At the HSEsol level, the zinc-zirconium pair (Zn_Al–Zr_Al) in α-alumina in R-3c (in its lowest form at each charge) (remark: the supercell may bias an open shell's anisotropy; not checked against measurements) shows a linear strain dependence of the formation energy under in-plane biaxial tension on (001), defect charge +1, Fermi level pinned at the valence band edge of -353 meV/%, a rate of change of the formation energy with uniaxial-stress tensile strain along [100], q = +1, Fermi energy at the valence band edge, lowest value over orientations of -142 meV/% and a maximum strain derivative of the defect formation energy over orientations, uniaxial tension along [100], charge state +1, Fermi level at the VBM of -115 meV/%.
At the binary-encounter-Bethe (BEB) theory on G0W0 levels//ωB97X-D3(BJ) level, gaseous PHCl2 (name: dichlorophosphine) (remark: not checked against measurements) shows a total electron-impact ionization cross section Q_ion(12 eV) of 0.263 Å², a total electron-impact ionization cross section Q_ion(15 eV) of 1.57 Å², a total electron-impact ionization cross section Q_ion(20 eV) of 4.25 Å², a total electron-impact ionization cross section Q_ion(30 eV) of 7.79 Å², a total electron-impact ionization cross section Q_ion(50 eV) of 10.4 Å² and a total electron-impact ionization cross section Q_ion(70 eV) of 10.7 Å².
At the r2SCAN level, an O atom (bonded to 1 In, 1 Ga and 1 Zn; to 2 In, 1 Ga and 1 Zn without the defect; 2.29 Å from the defect) at an O vacancy (charge +2; the missing O was bonded to 2 In, 1 Ga and 1 Zn; nearest metals Zn at 2.0 Å, Ga at 2.5 Å, In at 2.6 Å, In at 2.7 Å and Ga at 2.8 Å) in In-Ga-Zn oxide (amorphous, 2:1:2 metal atomic ratio) (remark: not checked against measurements; a learned potential made the glass; without the cell's charged background, about 0.2 eV higher per unit of positive charge; with the core hole its sign may differ) shows an initial-state oxygen 1s core-electron binding energy minus its mean value in the film without defects of -0.12 eV and a defect-induced initial-state shift in the O 1s binding energy of the same atom of 0.07 eV.
At the HSE06 level, an As vacancy close to the interface between Al2O3 and the cation-terminated (001) surface of In0.5Ga0.5As (7.9 Å into the In0.5Ga0.5As from interface 1, the upper cation-terminated (001) face of In0.5Ga0.5As against Al2O3, at a site bonded to 2 Ga + 2 In) (remark: one site in one model; one charge is only metastable; not converged with the cell's size; this method missed its lab check; includes rebonding) shows a configuration coordinate displacement ΔQ for the +1/-1 transition of 12.2 amu^½ Å.
According to r2SCAN with a full core hole, an O atom (neighbours Zn at 1.99 Å (which has 4 O), In at 2.09 Å (5 O), In at 2.14 Å (5 O), In at 2.21 Å (6 O)) in non-crystalline In-Zn oxide of metal composition In:Zn = 2:1 (defect-free, quenched sample 6, 1 eV broadening, energy scale calibrated to ZnO's measured peak) (remark: such values missed their lab check; a learned potential made the glass) has an onset energy of the oxygen K-edge NEXAFS spectrum at the 0.25 Mb level of 531.80 eV, an O K-edge XAS centroid (528–548 eV) of 538.44 eV, a photon energy of the 1st of 3 absorption maxima at the oxygen K edge of 534.4 eV, an O K-edge absorption peak energy (2nd of 3 peaks) of 536.2 eV and an O K-edge absorption peak energy (3rd of 3 peaks) of 539.2 eV.
According to LC-ωPBE-D3(BJ)/SMD//B3LYP-D4 with no outer waters, the aqueous equilibrium [La(C2H4NO2)(H2O)8]²⁺ + C2H4NO2⁻ ⇌ [La(C2H4NO2)2(H2O)5]⁺ + 3 H2O (ligand, in any protonation state: glycinate) (remark: the same calculation in ωB97M-V/SMD missed its lab check; the method's mean absolute error on like measurements is 10.4 log units) has a decadic logarithm of the complexation constant at 25 °C of 11.2.
At the r2SCAN-D4/SMD//B3LYP-D4 level, the cleavage of the Si–O bond in the Ga silicate model cluster SiF3-OGa(OH)2(H2O) by aqueous HF in the presence of H3O⁺ (3 further explicit waters, etchant at 1 mol/L, its parts already together, associative path) (remark: this method missed its lab check; the metal has fewer neighbors than in many solids, so may react far more easily than its film; the metal may hold too few waters; forms with a further bridge, which can be much lower, were left out) shows a maximum Gibbs energy rise from the reactants or any minimum to a later transition state at 25 °C of 42.3 kJ/mol and a decadic logarithm of the Eyring–Polanyi rate per bond in s⁻¹ at 25 °C with the pre-formed etchant complex at 1 mol dm⁻³ of 5.4.
At the HISS level, the fluorine-vacancy pair (F_C–V_C) in 4H-silicon carbide (on the quasi-cubic site of C and the quasi-cubic site of C, net spin 0 μB at charge +3 and 1 μB at charge +2, in a metastable form at charge +3) (remark: such values missed their lab check) shows a relaxation energy in charge state +3, from the equilibrium geometry of charge state +2 of 0.62 eV, a Huang–Rhys factor on the q = +3 potential energy surface, starting from the q = +2 structure of 13, an effective mode energy in charge state +3, one-dimensional +3/+2 configuration coordinate of 42 meV, a relaxation energy in charge state +2, from the equilibrium geometry of charge state +3 of 0.64 eV, a Huang–Rhys factor on the q = +2 potential energy surface, starting from the q = +3 structure of 13 and an effective mode energy in charge state +2, one-dimensional +3/+2 configuration coordinate of 45 meV.
According to LC-ωPBE-D3(BJ)/SMD//B3LYP-D4, Si–H bond cleavage in the silicon cluster model SiH(SiH3)2-H by OH⁻ in aqueous solution (2 further explicit waters, etchant at 1 mol/L, associative path) (remark: this method missed its lab check; the change with temperature is unreliable; rough, as its top isn't a saddle) has a log10 k (Eyring, per bond, k in s⁻¹, 80 °C, 1 M etchant) of 2.9.
According to HSE06 on r2SCAN geometries, an O atom (bonded to 2 In and 1 Ga at 1.86 to 2.15 Å) in non-crystalline In-Ga oxide of metal composition In:Ga = 2:1 (defect-free, quenched sample 5) (remark: such values missed their lab check; a learned potential made the glass) has a C_Q(¹⁷O) of 5.57 MHz.
At the DD-r2SCAN level, titanium replacing zinc in zinc-blende ZnS (in its lowest form at each charge) (remark: not checked against measurements) shows a defect relaxation volume in charge state +2 at EF = E_VBM of 13.3 Å³, a relaxation volume (charge state +2, electron reservoir at the CBM) of 33.0 Å³, a linear strain dependence of the formation energy under in-plane biaxial tension on (001), defect charge +2, Fermi level pinned at the valence band edge of -53 meV/% and a strain sensitivity of the charged-state formation energy at the VBM, q = +2, uniaxial tensile stress along [110], signed per unit tensile strain of -27 meV/%.
According to rev-vdW-DF2, an ordered monolayer of the amine C6H7N (R-NH2 → RNH2*, R = phenyl) on bare tetragonal SrTiO3(001), TiO2-ended (4.95 molecules per nm², 3 per cell) (remark: this kind of calculation missed its lab check; not every molecule is bonded to the surface) has a SAM thickness (uncoated surface's top atom to molecules' top atom, H atoms excluded) of 5.9 angstrom.
At the HSE06 ΔSCF on r2SCAN geometries level, an O atom (of a hydroxyl; neighbours Ga at 2.05 Å (which has 3 O), Zn at 2.11 Å (4 O), In at 2.34 Å (6 O); H at 0.983 Å; 0.98 Å from the defect) at interstitial H (charge -1; as a hydroxyl; nearest metals Ga at 2.3 Å, Zn at 2.4 Å, Zn at 2.7 Å, In at 2.8 Å and Ga at 2.8 Å) in In-Ga-Zn oxide (amorphous, 1:3:2 metal atomic ratio) (remark: a learned potential made the glass; metals trap two of the electrons, and in HSE06 such forms are almost never as stable as charge +1; includes a lasting rearrangement of the glass; without the cell's charged background, about 0.2 eV higher per unit of positive charge) shows an O 1s BE shift vs. mean O BE of the defect-free film of 1.40 eV.
At the r2SCAN+rVV10 level, the reaction Sc* + 3 F* + Ga(NMe2)3(g) → Sc vacancy + ScF2(NMe2)(g) + GaF(NMe2)2(g) at a top Sc atom (originally bonded to 6 F) on sixfold-coordinated site on ScF3(100) (1.62 nm² cell) (remark: this method missed its lab check on which materials etch; includes a rearrangement of the surface; the vacancy's form may be peculiar to r2SCAN+rVV10) shows an overall energy of reaction per atom etched of 5.05 eV.
At the PBEsol ΔSCF on HSE06 geometries level, a Si atom (bonded to 4 O at 1.57 to 1.88 Å; 1.7 Å from the defect's centre; 3.8 Å into the amorphous SiO2 from the interface) at an O vacancy (charge +2; 4.6 Å into the amorphous SiO2 from the interface) in a stack of m-HfO2(001)/a-SiO2 heterostructure (remark: atoms' shifts narrowly missed their lab check; one small model of the interface; a final state kept from drawing electrons into an empty level; the frozen core made Si's shifts 12% too large in test molecules; not converged with the cell's size) shows a XPS binding-energy shift of Si 2p from the same atom's defect-free value of 2.08 eV and an initial-state part of the defect-induced Si 2p BE shift (same atom, with vs. without the defect) of 2.25 eV.
At the HISS level, interstitial O near the interface of amorphous Al2O3 on amorphous In3GaZn2O8 (2.3 Å into the amorphous Al2O3 from interface 1, bonded to 2 O at charge +2, bonded to 1 Al + 1 In + 1 Zn at charge -2) (remark: one site in one model; a metastable level in HSE06; its depth differs with its charge; the same calculation in HSE06 missed its lab check) shows a defect level (-1/-2) above EV of a-In3GaZn2O8 of 2.48 eV.
According to rev-vdW-DF2, the band of the Co-Mo stretch of Mo bonded to two Cl, four Co and O (mixed with the motion of the slab's own bonds; symmetric Co-O stretch of O bonded to two Co and Mo; one mode per cell) at the reacting site after the step MoO2Cl2 → MoOCl2* + O* on uncovered (0001) face of cobalt (0.8 nm² cell) (remark: the product may have lower forms) has an average bond length for the stretching mode of 2.221 angstrom.
At the PBEsol ΔSCF on r2SCAN+rVV10 geometries level, an N atom (in a molecule with no bond to the surface; bonded to 2 C and Hf; one of 3 alike) of intact adsorbed HfCp(NMe2)3 on β-Si3N4(0001) with 6.0 NH2 and 6.0 NH per nm² (coverage 0.67 per nm²) (remark: not checked against measurements) shows a N 1s core-level shift (CLS) vs. N bonded to 2 C and Hf in gas-phase CpHf(NMe2)3, averaged over 3 such atoms of -0.71 eV.
According to r2SCAN+rVV10, I-covered Si(111) at 2.6 I atoms/nm², starting from the clean (2×2) reconstruction with adatoms and rest atoms (1.53 nm² cell) (remark: a rebuilt layer, which a real surface needn't reach; this method missed its lab check on level shifts) has a vacuum potential energy step change from the unmodified surface, relative to the deep-slab potential of 0.16 eV.
At the harmonic transition-state theory on r2SCAN+rVV10//rev-vdW-DF2 level, CH3CH2OH(ads) → CH2CH2OH(ads) + H(ads) on Ru(0001) at a F precoverage of 11.8 nm⁻² (1.02 nm² cell) (remark: the same calculation in rev-vdW-DF2 missed its lab check on clean surfaces' barriers; the barrier may be too high, as the path starts above the reactants' lowest state; any barrier to entering the layer is left out) shows a log10(sr) at 300 °C, with sr the reactive sticking coefficient without blocking by the layer of -4.5.
According to r2SCAN-D4/SMD//B3LYP-D4, the reaction Si(OSiH3)3-OH + HF + H3PO4 (aq, Si-O cleavage, SiO2 cluster model) (3 further explicit waters, etchant at 1 mol/L, its parts already together, associative path) (remark: this method missed its lab check) has a free-energy difference at 25 °C (first intermediate, an adduct, minus separated reactants) of 31.8 kJ/mol.
At the r2SCAN level, a Ga atom (bonded to 4 O; to 6 O without the defect; 2.54 Å from the defect) at an O vacancy (charge 0; the missing O was bonded to 3 In and 1 Ga; nearest metals In at 1.5 Å, In at 2.4 Å, Ga at 2.5 Å, In at 2.6 Å and In at 2.8 Å) in non-crystalline In-Ga oxide of metal composition In:Ga = 3:1 (remark: not checked against measurements; a learned potential made the glass; it may ionize in a larger cell; includes a lasting rearrangement of the glass; with the core hole its sign may differ) shows an initial-state gallium 1s core-electron binding energy minus its mean value in the film without defects of 0.22 eV and a defect-induced initial-state shift in the Ga 1s binding energy of the same atom of 0.19 eV.
According to HSE06, iron at an interstitial site in rhombohedral bismuth selenide in R-3m (remark: a lower state may be missing; spin-orbit coupling matters here, and is left out; less sure for a partly filled d or f shell; a charge may not be stable; this method missed its lab check) has a (3+/2+) defect level above the top of the valence band of 0.08 eV and a (3+/2+) defect level below the bottom of the conduction band of 0.76 eV.
According to rev-vdW-DF2, CH4 adsorbed on the Si-terminated NbSi2(10-12) surface precovered with 15.6 Si atoms/nm² (1.53 nm² cell) (remark: this method missed its lab check on clean surfaces; an adsorbed state may be short-lived; the layer has a lower arrangement that the search missed; the layer is metastable) has a binding energy to the surface (negative if bound) of -0.22 eV and an E_ads − E_ads(clean surface), positive if weaker of -0.08 eV.
According to HSE06 on r2SCAN geometries, a Ga atom (bonded to 4 O; 3.81 Å from the defect) at an O vacancy with one H 3.5 Å away (charge -1; as H on metal; the missing O was bonded to 3 In and 1 Ga; the metals nearest to the vacant site are In at 1.6 Å, In at 1.8 Å, In at 2.2 Å, Zn at 3.5 Å and Ga at 3.6 Å) in am-InGaZnO4 (remark: such values missed their lab check; a learned potential made the glass; metals trap two of the electrons, and in HSE06 such forms are almost never as stable as charge +1; the sign means little, as η is near 1) has a ⁷¹Ga quadrupole coupling C_Q (eQV_zz/h) of -15.6 MHz.
At the ωB97X-D3(BJ) level, gaseous Cr(CO)5(PH3)⁻ (doublet, in loosely held pieces, anion of: pentacarbonyl(phosphine)chromium) shows a Hirshfeld charge q(Cr) of 0.13 e and a Hirshfeld ρs(Cr) of 0.29.
According to HSE06, In on Zn's site next to a vacancy of O in wurtzite ZnO in P63mc (net spin 1 μB at charge +2 and 0 μB at charge +1) (remark: one charge is never the lowest (negative U); the pair isn't bound at some charges; such barriers missed their lab check, and real ones can be far lower) has a classical electron-capture energy barrier from the crossing of the configuration-coordinate curves, initial charge +2 of 0.39 eV, a non-radiative electron-capture barrier by Marcus theory, starting from charge state +2 of 0.34 eV, a classical hole-capture energy barrier from the crossing of the configuration-coordinate curves, initial charge +1 of 0.04 eV and a ΔEb for h⁺ capture (Marcus), initial charge state +1 of 0.04 eV.
At the HSE06 level, interstitial oxygen near the interface between Al2O3 and Si(001) (7.7 Å into the Si from interface 2, the lower (001) face of Si against Al2O3, bonded to 2 Si at charge 0) (remark: one site in one model; shallow levels aren't counted) shows a q for all EF within the Si band gap of 0.00 e.
At the rev-vdW-DF2 level, the surface reaction CH2CHCHCH2_ads → CH2CHCHCH_ads + H_ads on HfN(100), Hf/N termination (remark: not checked against measurements) shows a reaction energy at infinite separation of the adsorbed species of 0.84 eV.
According to LC-ωPBE-D3(BJ)/SMD//B3LYP-D4, the aqueous Ge–O cleavage reaction between F⁻ and Ge(OH)3-OSiH3 (a molecular model of the oxide of SiGe) (4 further explicit waters, etchant at 1 mol/L, associative path) (remark: this method missed its lab check) has a ΔG(separated reactants → reactant complex) at 25 °C of 12.2 kJ/mol, a Gibbs free energy of the first transition state (Ge-F bond formation) relative to the separated reactants at 25 °C of 31.5 kJ/mol, a ΔG of the adduct intermediate with respect to the separate reactants at 25 °C of 6.7 kJ/mol, a Gibbs energy at 25 °C of the second transition state, where the germanium–oxygen bond breaks, referenced to infinitely separated reactants of 61.6 kJ/mol and a G(product complex) − G(separated reactants) at 25 °C of 15.8 kJ/mol.
At the rev-vdW-DF2//r2SCAN+rVV10 level, Ti(OiPr)4 adsorbed on fluorinated rutile SnO2(110), with 4.7 terminal F and 4.7 bridging F per nm² (coverage 0.58 per nm², intact) (remark: not checked against measurements; the gap nearly closes, so it's sensitive to the cell and method; depends on the slab's thickness) shows a ΔE_ads (negative means binding) of -1.31 eV.
According to rev-vdW-DF2, the band of the Si-O stretch of O bonded to Hf and Si (mixed with the Hf-O stretch of O bonded to Hf and Si; one mode per cell) at the reacting site after the step Hf-O-H* + TiCl4 → Hf-O-TiCl3* + HCl (earlier: HfCl4 binds at O-H and loses Cl as HCl, then H2O replaces the grafted group's Cl with OH, releasing HCl (three times)) on α-cristobalite SiO2(101) slab bearing 4.9 single silanols (≡Si-OH) per square nanometer of surface (1.6 nm² cell) (remark: not checked against measurements; the product may have lower forms) has a per-cell infrared absorption intensity for light polarized normal to the surface of 300 km/mol.